We ran RPBE-D3(0) on r2SCAN+rVV10 geometries on a single bromine atom on a suspended graphene membrane with one carbon atom missing (at the maximum of the minimum-energy path through the sheet) and found that its net spin magnetisation is 1 μB.
We ran PBEsol (partly with r2SCAN force constants) + T-matrix and Boltzmann transport on interstitial Ni in diamond cubic Si [Fd-3m] (neutral, 1e20 defects/cm³) (remark: the same calculation in r2SCAN missed its lab check; rough, as an atom is too loosely held to be harmonic) and found that its κ_lat at room temperature with boundary scattering (L = 20 nm) is 11.9 W/m-K, its κ_lat at room temperature with boundary scattering (L = 100 nm) is 21.6 W/m-K and its κ_lat at room temperature with boundary scattering (L = 1000 nm) is 32.9 W/m-K.
When carbon at the nitrogen position neighboring the nitrogen vacancy (C_N–V_N) in AlN (ground-state structure at each charge state q) is calculated with DD-r2SCAN (remark: not checked against measurements), the relaxation volume ΔV_rel of the +1 charge state, Fermi energy at the valence band edge is 6.2 Å³, the relaxation volume ΔV_rel of the +1 charge state, Fermi energy at the conduction band edge is 13.2 Å³, the formation energy shift per percent of tensile biaxial (001) strain, q = +1, at EF = EV is -105 meV/%, the lowest slope of formation energy vs. tensile strain among defect orientations, uniaxial stress along [100], charge +1, Fermi level at the valence band maximum is -42 meV/% and the max. dE_f/dε over orientations (uniaxial stress ∥ [100], tensile ε > 0, q = +1, EF = E_VBM) is -28 meV/%.
We ran ωB97M-V//PBE0-D3(BJ) in PySCF on the gas-phase reaction CoCp2 + HF → CoCpF + CpH (remark: not checked against measurements; unsure, as CCSD(T) disagrees; a ground state's spin is unsure; the products need a change of spin; the barrier from the reactants' complex may be much higher) and found that its ΔH^‡ at 298 K for one step, referenced to isolated reactants is 83.6 kJ mol⁻¹.
When O at the (21-31) twin boundary in hcp Ru (interstitial, 3.21 solute atoms per nm²) is calculated with PBEsol + Landauer transport (remark: the same calculation in r2SCAN missed its lab check on pure metals' clean boundaries; may not be converged), the additional specific resistance due to the solute is 0.197 fΩ m², the RA product is 0.964 fΩ m², the average electron reflection coefficient is 59.2 % and the area-normalised Landauer conductance, G/A is 0.6146 ×10¹⁵ S/m².
When the reaction HfCp(NMe2)3 → C11H22HfN3* + H* (by C-H scission; HfCp(NMe2)3 = (cyclopentadienyl)tris(dimethylamido)hafnium) at a full inhibitor layer of acetylacetone (enol) (bound by Hacac → C5H7O2* + ½ H2; 2.7 per nm²), less one molecule per cell, on clean (110) surface of tungsten (supercell area 1.48 nm², p_gas = 10 Pa) is calculated with transition-state theory on r2SCAN+rVV10 (remark: not checked against measurements; assumes that the H is carried off; with estimated vibrations), the log10 of net reaction events per site per second at 150 °C, disregarding competing reactions is -1.0, the log10 of net reaction events per site per second at 250 °C, disregarding competing reactions is 1.7 and the log10 of net reaction events per site per second at 350 °C, disregarding competing reactions is 2.1.
When an In atom (neighbours O at 2.01, 2.16, 2.17, 2.22 and 2.29 Å; nearest metal In at 3.25 Å; 4.72 Å from the defect) at an O vacancy holding one H (charge 0; as H on metal; the missing O was bonded to 2 In and 1 Ga; nearest metals Ga at 1.7 Å, In at 2.6 Å, Ga at 2.9 Å, Zn at 3.2 Å and Ga at 3.5 Å) in reduced-density amorphous InGaZnO4 (ρ = 5.53 g cm⁻³) is calculated with LAK on r2SCAN geometries (remark: not checked against measurements; a learned potential made the glass; it may ionize in a larger cell; the isotropic part lacks core polarization; this form is never the stable one in HSE06), the ¹¹⁵In hyperfine tensor average (Axx + Ayy + Azz)/3 is 137 MHz, the principal value of A(¹¹⁵In) with the smallest magnitude is 134 MHz, the second-strongest principal hyperfine coupling to the indium-115 nucleus is 135 MHz and the A_max(¹¹⁵In) (hyperfine principal value of largest magnitude) is 142 MHz.
When the reaction HfI* + 3 F* → Hf vacancy + HfF3I(g) at a top Hf atom (originally bonded to 5 F and 1 O) on amorphous HfO2 film surface carrying 6.7 fluorine atoms per nm² (1.19 nm² surface cell) is calculated with ωB97M-V//r2SCAN+rVV10 (remark: not checked against measurements; one patch of a glass that a learned potential made; the surface is metastable, as it has a lower form), the E_des(etch product) is 4.59 eV.
When the gas-phase ion-pair formation e⁻ + PdF4 → PdF3⁺ + F⁻ + e⁻ is calculated with r2SCAN-D4//ωB97X-D3(BJ) (remark: not checked against measurements; a ground state's spin is unsure), the 0 K thermochemical threshold energy is 11.23 eV.
We ran transition-state theory on optB88-vdW//r2SCAN+rVV10 on the reaction Ru(PhEt)(Et-chd) → Ru(PhEt)* + Et-chd* (Ru(PhEt)(Et-chd) = (1-ethyl-1,4-cyclohexadiene)(ethylbenzene)ruthenium) at a full inhibitor layer of trimethoxy(propyl)silane (bound by Si(nPr)(OMe)3 → SiC5H13O2* + CH3O*; 1.7 per nm²), less one molecule per cell, on clean TiN (100) facet (supercell area 1.78 nm², p_gas = 10 Pa) (remark: not checked against measurements; a by-product's leaving isn't counted; from a constrained structure, not a true saddle; the top may be a constrained point on the way into the layer; with estimated vibrations) and found that its log10 of net reaction events per site per second at 150 °C, disregarding competing reactions is 0.5, its log10 of net reaction events per site per second at 250 °C, disregarding competing reactions is 0.6 and its log10 of net reaction events per site per second at 350 °C, disregarding competing reactions is 0.6.
We ran r2SCAN meta-GGA on an interstitial N2 molecule in amorphous In-Ga-Zn oxide (In:Ga:Zn = 1:3:2) (vs. gas-phase N2, Fermi level set to the CB edge) (remark: a learned potential made the glass; not checked against measurements; without dispersion) and found that its std. dev. of E_form over sites bordering voids at charge 0 is 0.30 eV.
When the gas-phase ion-pair formation e⁻ + Si(CH2Ph)(OMe)3 → Si(CH2Ph)(OMe)2⁺ + OCH3⁻ + e⁻ is calculated with B2GP-PLYP-D3(BJ)//ωB97X-D3(BJ) (remark: not checked against measurements), the 0 K thermochemical threshold energy is 9.46 eV.
When an isolated neutral Na–Co atom pair (collision: head-on, energy: CM frame, electronic state: lowest found) is calculated with scalar-relativistic ωB97M-V (remark: not checked against measurements), the minimum approach distance at an energy of 1 eV is 1.821 angstrom, the minimum approach distance at an energy of 3 eV is 1.622 angstrom, the minimum approach distance at an energy of 10 eV is 1.350 angstrom, the minimum approach distance at an energy of 30 eV is 1.102 angstrom, the minimum approach distance at an energy of 100 eV is 0.850 angstrom and the minimum approach distance at an energy of 300 eV is 0.618 angstrom.
We ran ωB97M-V/SMD//B3LYP-D4 with 12 explicit outer waters plus a DLPNO-CCSD(T) correction found without them on the ligand-exchange reaction [VO2(H2O)4]⁺ + C6H6O2 → [VO(C6H5O2)(OH)(H2O)2]⁺ + 2 H2O in aqueous solution (ligand, in any protonation state: catecholate) (remark: not checked against measurements, and ωB97M-V/SMD's mean absolute error on binding constants is 1.8 log units) and found that its decimal logarithm of the equilibrium constant K at 25 °C is -2.8.
When an isolated neutral V–Cd atom pair (lowest electronic state found, positive when Cd carries the partial positive charge) is calculated with scalar-relativistic r2SCAN, the dipole moment at R = 1.2 Å is -4.73 D, the dipole moment at R = 1.3 Å is -2.05 D, the dipole moment at R = 1.4 Å is -1.85 D, the dipole moment at R = 1.5 Å is -1.77 D, the dipole moment at R = 1.6 Å is -1.69 D and the dipole moment at R = 1.8 Å is -1.29 D.
When the reaction O-H* + Ru(tmm)(CO)3 → O-Ru(CO)3(tmm·H)* (Ru(tmm)(CO)3 = tricarbonyl(trimethylenemethane)ruthenium) at a full inhibitor layer of (dimethylamino)trimethylsilane (bound by SiMe3(NMe2) + H* → SiC3H9* + C2H7N; 2.8 per nm²), less one molecule per cell, on OH-terminated amorphous SiO2 (4.1 OH nm⁻²) (supercell area 1.45 nm², p_gas = 10 Pa) is calculated with transition-state theory on rev-vdW-DF2//r2SCAN+rVV10 (remark: not checked against measurements; one patch of a glass that a learned potential made; the product can fall back, so it assumes a further step that takes 1 s; the slab has a lower form; with estimated vibrations), the log10 of net reaction events per site per second at 150 °C, disregarding competing reactions is -15.9, the log10 of net reaction events per site per second at 250 °C, disregarding competing reactions is -15.6 and the log10 of net reaction events per site per second at 350 °C, disregarding competing reactions is -15.4.